gaseous SnH3(iPr), name: trihydrido(isopropyl)tin by binary-encounter-Bethe (BEB) theory on G0W0 levels//ωB97X-D3(BJ) (remark: not checked against measurements) → electron energy at the peak of the ionization cross section 65 eV
gaseous InMe2(O2CH), name: (formato)dimethylindium by binary-encounter-Bethe (BEB) theory on G0W0 levels//ωB97X-D3(BJ) (remark: not checked against measurements) → electron energy at the peak of the ionization cross section 82 eV
gaseous ZnEt(NEt2), name: (diethylamido)(ethyl)zinc by binary-encounter-Bethe (BEB) theory on G0W0 levels//ωB97X-D3(BJ) (remark: not checked against measurements) → electron energy at the peak of the ionization cross section 78 eV
gaseous GeH2(OMe2), name: (dimethyl ether)dihydridogermanium by binary-encounter-Bethe (BEB) theory on G0W0 levels//ωB97X-D3(BJ) (remark: not checked against measurements) → electron energy at the peak of the ionization cross section 66 eV
gaseous P(CF3)2, name: bis(trifluoromethyl)phosphorus by binary-encounter-Bethe (BEB) theory on G0W0 levels//ωB97X-D3(BJ) (remark: not checked against measurements) → electron energy at the peak of the ionization cross section 108 eV
gaseous P(tBu), name: (tert-butyl)phosphorus by binary-encounter-Bethe (BEB) theory on G0W0 levels//ωB97X-D3(BJ) (remark: not checked against measurements) → electron energy at the peak of the ionization cross section 68 eV
gaseous PCl2(NEtMe), name: dichloro(ethylmethylamino)phosphine by binary-encounter-Bethe (BEB) theory on G0W0 levels//ωB97X-D3(BJ) (remark: not checked against measurements) → electron energy at the peak of the ionization cross section 70 eV
gaseous InMe2(OCH2CF3), name: dimethyl(2,2,2-trifluoroethoxo)indium by binary-encounter-Bethe (BEB) theory on G0W0 levels//ωB97X-D3(BJ) (remark: not checked against measurements) → electron energy at the peak of the ionization cross section 91 eV
gaseous AlCl(OH), name: chloro(hydroxo)aluminium by binary-encounter-Bethe (BEB) theory on G0W0 levels//ωB97X-D3(BJ) (remark: not checked against measurements) → electron energy at the peak of the ionization cross section 69 eV
gaseous SnHMe, name: hydrido(methyl)tin by binary-encounter-Bethe (BEB) theory on G0W0 levels//ωB97X-D3(BJ) (remark: not checked against measurements) → electron energy at the peak of the ionization cross section 56 eV
gaseous SiFBrI, name: bromofluoroiodosilyl radical by binary-encounter-Bethe (BEB) theory on G0W0 levels//ωB97X-D3(BJ) (remark: not checked against measurements) → electron energy at the peak of the ionization cross section 63 eV
gaseous InMe2(OH2), name: aquadimethylindium by binary-encounter-Bethe (BEB) theory on G0W0 levels//ωB97X-D3(BJ) (remark: not checked against measurements) → electron energy at the peak of the ionization cross section 72 eV
gaseous As(OMe), name: methoxoarsenic by binary-encounter-Bethe (BEB) theory on G0W0 levels//ωB97X-D3(BJ) (remark: not checked against measurements) → electron energy at the peak of the ionization cross section 70 eV
gaseous InMe2(NH2), name: amidodimethylindium by binary-encounter-Bethe (BEB) theory on G0W0 levels//ωB97X-D3(BJ) (remark: not checked against measurements) → electron energy at the peak of the ionization cross section 74 eV
gaseous PhCOOH, name: benzoic acid by binary-encounter-Bethe (BEB) theory on G0W0 levels//ωB97X-D3(BJ) (remark: not checked against measurements) → electron energy at the peak of the ionization cross section 79 eV
gaseous SiH(vinyl), name: hydrido(vinyl)silicon by binary-encounter-Bethe (BEB) theory on G0W0 levels//ωB97X-D3(BJ) (remark: not checked against measurements) → electron energy at the peak of the ionization cross section 62 eV
gaseous SbMe2Ph, name: dimethyl(phenyl)antimony by binary-encounter-Bethe (BEB) theory on G0W0 levels//ωB97X-D3(BJ) (remark: not checked against measurements) → electron energy at the peak of the ionization cross section 66 eV
gaseous InMe2F, name: fluorodimethylindium by binary-encounter-Bethe (BEB) theory on G0W0 levels//ωB97X-D3(BJ) (remark: not checked against measurements) → electron energy at the peak of the ionization cross section 84 eV
gaseous Sb(OH)2, name: dihydroxoantimony by binary-encounter-Bethe (BEB) theory on G0W0 levels//ωB97X-D3(BJ) (remark: not checked against measurements) → electron energy at the peak of the ionization cross section 74 eV
gaseous Mg(OH)(OMe), name: hydroxo(methoxo)magnesium by binary-encounter-Bethe (BEB) theory on G0W0 levels//ωB97X-D3(BJ) (remark: not checked against measurements) → electron energy at the peak of the ionization cross section 78 eV
gaseous CdI2, name: cadmium diiodide by binary-encounter-Bethe (BEB) theory on G0W0 levels//ωB97X-D3(BJ) (remark: not checked against measurements) → electron energy at the peak of the ionization cross section 58 eV
gaseous PH2(NiPr2), name: (diisopropylamino)phosphine by binary-encounter-Bethe (BEB) theory on Hartree-Fock orbitals with an ωB97M-V threshold (remark: not checked against measurements) → electron energy at the peak of the ionization cross section 73 eV
gaseous POI, name: iodooxophosphorus by binary-encounter-Bethe (BEB) theory on G0W0 levels//ωB97X-D3(BJ) (remark: not checked against measurements) → electron energy at the peak of the ionization cross section 64 eV
gaseous Mg(OH), name: hydroxomagnesium by binary-encounter-Bethe (BEB) theory on G0W0 levels//ωB97X-D3(BJ) (remark: not checked against measurements) → electron energy at the peak of the ionization cross section 59 eV